First-principles data

Si diffusion along the Σ9 (114)[1-10] symmetric tilt grain boundary in fcc Rh / RPBE (remark: the same calculation in r2SCAN missed its lab check) / segregation energy relative to the most stable site in bulk Rh (negative = favourable) -0.40 eV